Within PBE, WMo3N4 (P-3m1) (remark: doubtful: it includes the strain energy of another functional's geometry) is found to have an E_form of -0.3 eV/atom.

Y2MnSe4 (Fd-3m) was studied in MACE-MPA-0 (machine-learned potential), where its E_form equals -1.5 eV/atom.